Simulation summary

PBE with spin-orbit coupling, by independent particles and with the shift to HSE06's gap, at 266 nm predicts that double perovskite Ba2LuO6Sb (gap: HSE06, wavelength: 266, thickness: 500) has a refractive index n at 266 nm with SOC (below the direct band gap) of 2.19 and a birefringence Δn at 266 nm for a photon energy below the direct gap with spin-orbit coupling included of 0.000.